Relaxed structures from a DFT study of the reaction OH* + AcOH → OAc* + H2O (surface group's replacement) on hydroxylated β-Ga2O3(010), with 5.8 terminal OH and 5.8 bridging OH per nm²

They can include metastable forms and reference structures, such as a clean host or a free molecule. Learned potentials proposed many of the starting structures, and made any amorphous part.

A slab (C2Ga48H34O89), relaxed in r2SCAN+rVV10 with the first 64 atoms held:
173
Lattice="11.595 0 0 -2.9132 11.8541 0 0 0 27.5" pbc="T T F"
H 0.086 2.013 6
H 5.876 2.017 6.003
H 3.481 5.823 6.08
H 9.279 5.826 6.08
H 0.776 6.104 6.14
H 6.575 6.106 6.142
H 3.143 9.469 6.338
H 8.938 9.467 6.337
O 2.661 6.245 6.366
O 8.458 6.245 6.366
O -0.102 5.953 6.536
O 5.697 5.956 6.538
O 2.764 10.25 6.752
O 8.56 10.249 6.75
O -0.211 1.915 6.909
O 5.583 1.913 6.912
H -0.789 7.461 7.334
H 5.008 7.463 7.335
H 4.661 0.448 7.402
H 10.461 0.448 7.402
H -1.98 11.414 7.382
H 3.818 11.414 7.382
H 4.384 3.201 7.571
H 10.173 3.206 7.567
Ga 0.117 4.928 8.009
Ga 5.914 4.929 8.009
Ga 2.827 6.977 7.999
Ga 8.624 6.977 8
O 1.466 0.061 8.066
O 7.262 0.062 8.067
O -1.32 7.886 8.054
O 4.476 7.888 8.054
O 1.3 11.826 8.138
O 7.098 11.827 8.137
O 1.547 3.789 8.156
O 7.344 3.789 8.156
O 4.306 3.982 8.152
O 10.102 3.982 8.155
O 1.374 8.075 8.206
O 7.172 8.075 8.206
Ga 1.709 9.922 8.244
Ga 7.506 9.922 8.244
Ga 1.116 1.959 8.26
Ga 6.912 1.959 8.261
Ga 2.921 4.041 9.534
Ga 8.717 4.042 9.535
Ga 4.236 1.048 9.644
Ga 10.034 1.049 9.644
O 2.686 2.036 9.598
O 8.483 2.036 9.598
O 0.06 5.902 9.586
O 5.857 5.903 9.587
O 2.857 5.961 9.554
O 8.654 5.961 9.554
Ga -0.03 7.827 9.558
Ga 5.768 7.827 9.558
O 0.17 9.834 9.603
O 5.967 9.835 9.604
Ga -1.381 10.825 9.586
Ga 4.416 10.825 9.586
O 2.834 9.941 9.747
O 8.632 9.941 9.747
O 0.026 1.931 9.768
O 5.823 1.93 9.769
O 4.147 3.985 11.05
O 9.948 3.972 11.046
O -1.29 7.879 11.04
O 7.337 3.847 11.129
O 1.543 3.852 11.133
Ga -0.039 4.836 11.067
Ga 5.762 4.841 11.069
Ga 2.899 6.997 11.079
Ga 8.695 7.007 11.069
O 4.506 7.876 11.052
O 1.332 8.012 11.137
O 7.126 8.012 11.14
O 4.276 0.047 11.189
O 10.072 0.049 11.186
Ga 1.332 1.869 11.219
Ga 7.125 1.867 11.219
Ga 1.555 9.991 11.213
Ga 7.342 9.99 11.208
O -1.4 11.814 11.156
O 4.393 11.812 11.159
Ga 2.975 4.049 12.56
Ga 8.776 4.04 12.557
O 0.055 5.898 12.567
O 5.846 5.898 12.574
O 2.827 5.974 12.615
O 8.616 5.954 12.58
Ga -0.116 7.813 12.562
Ga 5.668 7.817 12.585
O 0.092 9.797 12.647
O 5.888 9.798 12.637
Ga 4.348 1.069 12.73
Ga 10.149 1.076 12.722
O 0.171 1.93 12.736
O 5.963 1.928 12.739
O 2.769 2.061 12.657
O 8.568 2.061 12.655
O 2.713 9.925 12.746
O 8.504 9.944 12.739
Ga -1.477 10.811 12.711
Ga 4.32 10.814 12.719
O 4.274 3.991 14.001
O 10.085 4.013 14
O -1.406 7.837 14.009
Ga 0.078 4.901 14.093
Ga 5.861 4.875 14.083
Ga 8.615 6.94 14.128
O 4.444 7.825 14.099
O 4.256 0.028 14.246
O 10.062 0.05 14.241
O 1.627 3.906 14.177
O 7.425 3.906 14.161
Ga 2.834 6.996 14.153
O 1.25 7.939 14.165
O 7.073 7.938 14.153
Ga 1.43 9.954 14.224
Ga 7.24 9.984 14.213
Ga 1.395 1.887 14.257
Ga 7.199 1.892 14.256
O -1.443 11.822 14.264
O 4.34 11.83 14.267
Ga 3.185 3.969 15.506
Ga 8.997 3.991 15.509
Ga -0.316 7.85 15.535
O 5.833 9.733 15.514
O 0.004 1.966 15.638
O 5.797 1.976 15.634
O 2.766 2.144 15.636
O 8.565 2.165 15.634
O 5.833 5.903 15.617
O 0.097 5.955 15.622
Ga 5.684 7.848 15.572
O 0.03 9.693 15.589
O 2.833 5.877 15.673
O 8.628 5.876 15.667
O 2.726 9.864 15.705
O 8.535 9.883 15.723
Ga 4.201 1.006 15.816
Ga 9.991 1.019 15.819
Ga -1.418 10.8 15.815
Ga 4.37 10.772 15.804
H -0.06 2.746 16.219
H 5.746 2.755 16.213
H -0.377 5.464 16.337
H 5.421 5.41 16.36
H 3.296 6.304 16.414
H 9.151 6.396 16.354
H 2.204 10.189 16.467
H 7.99 10.233 16.463
O 10.322 4.044 16.864
O 4.446 4.063 16.916
O -1.414 7.51 16.998
O 4.406 7.748 17.172
O 4.42 0.027 17.313
O 10.203 0.011 17.298
H -1.907 8.266 17.33
O -1.267 11.544 17.443
O 4.521 11.495 17.446
O 6.565 7.877 17.467
H 6.595 0.024 17.733
H 0.814 0.093 17.72
H 0.628 11.719 17.699
H 6.409 11.701 17.679
H 4.163 3.744 17.777
H 10.017 4.032 17.774
C 5.41 7.859 17.966
C 5.18 8.023 19.429
H 4.898 9.067 19.593
H 4.35 7.403 19.76
H 6.084 7.808 19.991

A slab (C2Ga48H34O89), relaxed in r2SCAN+rVV10 with the first 64 atoms held:
173
Lattice="11.595 0 0 -2.9132 11.8541 0 0 0 27.5" pbc="T T F"
H 0.086 2.013 6
H 5.876 2.017 6.003
H 3.481 5.823 6.08
H 9.279 5.826 6.08
H 0.776 6.104 6.14
H 6.575 6.106 6.142
H 3.143 9.469 6.338
H 8.938 9.467 6.337
O 2.661 6.245 6.366
O 8.458 6.245 6.366
O -0.102 5.953 6.536
O 5.697 5.956 6.538
O 2.764 10.25 6.752
O 8.56 10.249 6.75
O -0.211 1.915 6.909
O 5.583 1.913 6.912
H -0.789 7.461 7.334
H 5.008 7.463 7.335
H 4.661 0.448 7.402
H 10.461 0.448 7.402
H -1.98 11.414 7.382
H 3.818 11.414 7.382
H 4.384 3.201 7.571
H 10.173 3.206 7.567
Ga 0.117 4.928 8.009
Ga 5.914 4.929 8.009
Ga 2.827 6.977 7.999
Ga 8.624 6.977 8
O 1.466 0.061 8.066
O 7.262 0.062 8.067
O -1.32 7.886 8.054
O 4.476 7.888 8.054
O 1.3 11.826 8.138
O 7.098 11.827 8.137
O 1.547 3.789 8.156
O 7.344 3.789 8.156
O 4.306 3.982 8.152
O 10.102 3.982 8.155
O 1.374 8.075 8.206
O 7.172 8.075 8.206
Ga 1.709 9.922 8.244
Ga 7.506 9.922 8.244
Ga 1.116 1.959 8.26
Ga 6.912 1.959 8.261
Ga 2.921 4.041 9.534
Ga 8.717 4.042 9.535
Ga 4.236 1.048 9.644
Ga 10.034 1.049 9.644
O 2.686 2.036 9.598
O 8.483 2.036 9.598
O 0.06 5.902 9.586
O 5.857 5.903 9.587
O 2.857 5.961 9.554
O 8.654 5.961 9.554
Ga -0.03 7.827 9.558
Ga 5.768 7.827 9.558
O 0.17 9.834 9.603
O 5.967 9.835 9.604
Ga -1.381 10.825 9.586
Ga 4.416 10.825 9.586
O 2.834 9.941 9.747
O 8.632 9.941 9.747
O 0.026 1.931 9.768
O 5.823 1.93 9.769
O 9.948 3.974 11.046
O -1.289 7.881 11.04
O 1.545 3.853 11.138
O 7.337 3.85 11.127
O 4.148 3.988 11.054
Ga -0.037 4.836 11.069
Ga 5.762 4.848 11.079
Ga 2.9 6.996 11.078
Ga 8.697 7.008 11.068
O 4.509 7.873 11.055
O 1.331 8.009 11.135
O 7.127 8.01 11.142
O 4.278 0.045 11.186
O 10.072 0.048 11.186
Ga 1.331 1.872 11.221
Ga 7.125 1.872 11.214
Ga 1.55 9.988 11.208
Ga 7.344 9.989 11.211
O -1.401 11.816 11.156
O 4.392 11.817 11.152
O 8.57 2.06 12.647
Ga 8.777 4.046 12.557
Ga 2.985 4.05 12.573
O 0.054 5.895 12.572
O 5.844 5.893 12.594
O 2.831 5.976 12.615
O 8.617 5.96 12.58
Ga -0.116 7.811 12.564
Ga 5.67 7.812 12.591
O 0.09 9.804 12.643
O 5.893 9.795 12.638
Ga 4.345 1.066 12.724
Ga 10.153 1.075 12.722
O 0.176 1.927 12.744
O 5.955 1.938 12.739
O 2.77 2.06 12.655
O 2.711 9.92 12.737
O 8.503 9.947 12.745
Ga -1.48 10.815 12.711
Ga 4.321 10.801 12.696
O 4.272 3.972 14.02
O 10.084 4.008 14.002
O -1.413 7.848 14.006
O 7.429 3.905 14.147
Ga 0.078 4.896 14.098
Ga 5.855 4.865 14.112
Ga 8.61 6.946 14.127
Ga 2.835 7.02 14.139
O 1.24 7.948 14.149
O 4.445 7.85 14.099
O 4.273 0.029 14.243
O 10.072 0.052 14.244
Ga 7.208 1.895 14.223
O 1.626 3.9 14.191
O 7.068 7.945 14.168
Ga 1.423 9.953 14.212
Ga 7.237 9.985 14.223
O 4.36 11.826 14.23
Ga 1.418 1.891 14.261
O -1.431 11.825 14.266
Ga 3.176 3.995 15.539
Ga 8.982 3.994 15.506
Ga -0.327 7.853 15.534
O 5.833 9.741 15.545
O 2.817 2.145 15.624
O 8.566 2.159 15.621
O 2.801 5.913 15.638
O 5.8 5.891 15.64
O 0.079 5.96 15.62
Ga 5.672 7.842 15.585
O 0.034 9.694 15.59
O 0.034 1.955 15.661
O 5.883 1.972 15.727
O 8.613 5.878 15.662
O 2.73 9.849 15.696
O 8.536 9.899 15.732
Ga 4.249 1.019 15.807
Ga 10.005 1.031 15.813
Ga -1.41 10.807 15.818
Ga 4.362 10.778 15.767
H -0.032 2.741 16.234
H 5.306 5.394 16.346
H -0.392 5.471 16.337
H 6.451 1.624 16.445
H 3.211 6.322 16.418
H 9.129 6.398 16.354
H 2.193 10.173 16.448
H 7.991 10.243 16.474
O 10.305 4.038 16.86
O -1.431 7.517 16.992
O 4.192 4.311 17.062
O 4.406 7.758 17.185
O 4.427 0.024 17.308
O 10.169 0.021 17.299
H -1.918 8.273 17.335
O 4.358 11.776 17.287
O -1.237 11.539 17.45
H 4.557 3.52 17.467
O 6.57 7.825 17.472
H 0.873 0.139 17.729
H 0.624 11.735 17.681
H 3.489 11.711 17.714
H 6.38 11.741 17.692
H 10.004 4.047 17.772
C 5.418 7.775 17.978
C 5.198 7.747 19.451
H 4.581 6.884 19.705
H 4.641 8.639 19.741
H 6.143 7.71 19.983
